Simulation summary

With DFT-r2SCAN, we obtain for trigonal Ga2Ni2LaMg (space group P-3m1, trigonal) a ρ × λ parallel to the c axis of 19.80 10⁻¹⁶ Ω m².
With DFT-PBEsol, we obtain for monoclinic Nb2AsP (space group Cm, monoclinic) a compression modulus of 189 GPa.